Simulation summary

| Crystal | Symmetry | Case | Method | Remark | Result |
|---|---|---|---|---|---|
| an O vacancy near the interface of Al-doped HfO2/SiO2 on Si(001) | - | 0.2 Å into the amorphous HfO2 from interface 3, the second interface of SiO2 with HfO2, total charge 0, reaction: the O vacancy + H2 → 2 H on its cations | HISS | one path at one site in one model; not checked against measurements | Ea (forward) 0.41 eV; backward barrier 0.49 eV; ΔE = E_final − E_initial -0.08 eV |
| C substituting for Si at the coincidence interface of tetragonal MoSi2(110) with N-terminated WC-type TaN(0001) | - | most stable site, one solute atom per 0.71 nm², matched at 4:9 surface cells, rotated by 0.1°, TaN strained by 2.8% and 2.5% | r2SCAN | an idealized interface, with no sites tried inside the TaN | r_min(C–N) measured from the solute 1.25 Å; Bader charge of the C solute 0.43 e; carbon solute atomic volume from Voronoi analysis 14.6 Å3 |
| GaAs | F-43m | ordered alloy with Mn on 1 of 8 Ga sites, neutral Ga7MnAs8 cell of symmetry F-43m | PBEsol | - | mean a-axis lattice parameter in terms of the host cell 5.654 Å |
| clean platinum (111) surface | - | ordered monolayer of the phosphonic acid C11H23O3P (R-PO(OH)2 → RPO3H* + ½ H2, R = undec-10-enyl), 4.28 molecules per nm², 2 per cell | BEEF-vdW on rev-vdW-DF2 geometries | not checked against measurements | reaction energy per molecule relative to the uncoated surface and gas-phase molecules (negative = favorable) -0.86 eV; bare-surface work function Φ0 5.92 eV |
| the reaction Al(CH3CH(CH2)CH3)3Cl* + ZrCpCl2* → Al(CH3CH(CH2)CH3)2Cl* + Zr(CH3CH(CH2)CH3)CpCl2* on Al-terminated D023-ZrAl3(110) | - | - | r2SCAN+rVV10//rev-vdW-DF2 | the same calculation in rev-vdW-DF2 missed its lab check | transition-state energy relative to the separately adsorbed reactants 1.55 eV |
| BN | F-43m | S on N's site next to a vacancy of B, charge -2, atom: B with 3 N at 1.55 to 1.56 Å and 1 S at 1.79 Å, 1.8 Å from the defect | HSE06 ΔSCF on r2SCAN geometries | such values missed their lab check, which had only other elements | B 1s XPS chemical shift relative to the defect-free host -1.84 eV |
| (101) face of α-cristobalite SiO₂ carrying 4.9 NH₂ per nm² | - | etch step (*O)3Si(NH2) + HF(g) + HF(g) → (*O)3SiF + HF(g) + NH3(g) (HF replacing NH2, with a second HF as the proton's relay), 1.63 nm² cell | rev-vdW-DF2//r2SCAN+rVV10 | not checked against measurements; the surface is metastable, as it has a lower form | total adsorption energy of the two co-adsorbed reactants (negative for exothermic adsorption) -1.39 eV; ΣE(isolated products) − ΣE(isolated reactants) -0.58 eV; energy of reaction for the most favourable site examined, with reactants and products at infinite separation -0.75 eV; energy of reaction from infinitely separated reactants to surface-bound products prior to desorption -1.40 eV; product desorption energy (total for both gas molecules) 0.82 eV |
| post-reaction complex of the gas-phase protolysis WH₃F₃ + H₂ → WH₄F₂ + HF | - | singlet | PW6B95-D3(BJ)//ωB97X-D3(BJ) (ωB97X-V for some structures) | not checked against measurements | relative enthalpy ΔH at 298 K (isolated reactants taken as zero) 98.6 kJ/mol |
| tetragonal P42/nmc ZrO₂ with Y substituting 12.5% of the cation sites and charge-compensating vacancies on 3.12% of the O sites | - | clamped to the polar phase's (001) plane at 0% biaxial strain, in its own lowest orientation, one quasi-random Zr28Y4O62 cell | r2SCAN+rVV10 | the tetragonal cell is distorted, and is tetragonal only on average | mean Bader net atomic charge on yttrium 2.26 e; mean Bader net atomic charge on zirconium 2.69 e; mean Bader net atomic charge on oxygen -1.36 e |
| 4H-SiC(0001), with one OH on each top Si atom | - | band of the Si-O stretch of OH bonded to Si (the higher in wavenumber of 2 such; one mode per cell) at the reacting site before the step O-H* + HfCl4 → O-HfCl3* + HCl, 1.0 nm² cell | rev-vdW-DF2 | an idealized termination | harmonic frequency 903 1/cm |
| free-standing (001) slab of polar orthorhombic (Pca21) ZrO₂ with 6 cation layers | - | polar axis c, 1×2 cell, with 2 × (OH⁻ added on the positive face and H⁺ added on the negative face), doped with 2 Sc for Zr and 1 O vacancy per 53 Å² cell, dopants in the outermost cation layer at the polarization's positive face | r2SCAN+rVV10 | not checked against measurements; includes a lasting rearrangement of the host | dopant-induced mean bond-vector change of cation layer 1 (layers counted from the polarization's positive face) 0.73 Å; dopant-induced mean bond-vector change of cation layer 2 (layers counted from the polarization's positive face) 0.56 Å; dopant-induced mean bond-vector change of cation layer 3 (layers counted from the polarization's positive face) 0.26 Å; dopant-induced mean bond-vector change of cation layer 4 (layers counted from the polarization's positive face) 0.14 Å; dopant-induced mean bond-vector change of cation layer 5 (layers counted from the polarization's positive face) 0.08 Å; dopant-induced mean bond-vector change of cation layer 6 (layers counted from the polarization's positive face) 0.03 Å |
| N1 Zr1 | Fm-3m | in uniaxial strain normal to (100), lateral lattice held | r2SCAN | past the first instability in r2SCAN | lowest normal-mode frequency of a small supercell at tensile strain ε = 12% (centre-of-mass translations omitted, negative for an unstable mode) -2.67 THz |
| the gas-phase ligand exchange Ti(CH3)CpCl2 + Al(CH3)3 → Ti(CH3)2CpCl + Al(CH3)2Cl | - | - | transition-state theory with Eckart tunneling on PW6B95-D3(BJ)//ωB97X-D3(BJ) | not checked against measurements; overstated, as the saddle lies below the reactants | log₁₀[k∞(100 °C)/(cm³ molec⁻¹ s⁻¹)] -15.8; log₁₀[k∞(200 °C)/(cm³ molec⁻¹ s⁻¹)] -15.7; log₁₀[k∞(300 °C)/(cm³ molec⁻¹ s⁻¹)] -15.7; log₁₀[k∞(400 °C)/(cm³ molec⁻¹ s⁻¹)] -15.6 |
| regular Si-Si bond with added OH near the interface of Si4O5N2 on Si(001) | - | 1.0 Å into the Si from interface 1 | HISS | one site in one model; a metastable level in HSE06; a lower structure may be missing; its rebonding leaves an atom further out short of a bond; the defect moves or rebonds away from this site; the same calculation in HSE06 missed its lab check | trap energy ET − EV for the 0/-1 transition, referenced to the Si valence band 0.53 eV |
| V_O defect in the interface region of a-HfO₂ on a-Al₂O₃ | - | 5.0 Å into the amorphous Al2O3 from interface 1, at a site bonded to 3 Al, Fermi level at the VBM of amorphous HfO2, against O2 molecules | HSE06 | one site in one model; includes a wider rearrangement of the stack; not converged with the cell's size; an unsure charge correction; not checked against measurements | ΔHf (q = +1) 3.48 eV |
| free-standing (001) slab of polar orthorhombic (Pca21) ZrO₂ with 6 cation layers | - | polar axis c, 1×2 cell, with 2 × (OH⁻ added on the positive face and H⁺ added on the negative face), doped with 2 Lu for Zr and 1 O vacancy per 53 Å² cell, dopants in the outermost cation layer at the polarization's negative face | PBEsol on r2SCAN+rVV10 geometries | not checked against measurements; sensitive to the arrangement of H | doping-induced change in the vacuum level difference (positive polar surface minus negative polar surface) -0.76 eV |